Simulation summary

compound & symmetry & system & functional & total magnetic moment per cell [μB] & highest spin magnetic moment among all atomic sites [μB] \\
\hline
calcite-type AlBO3 & R-3c & Ge substituting for B, 1 in 8 & DFT-PBEsol & 1 & 0.140 \\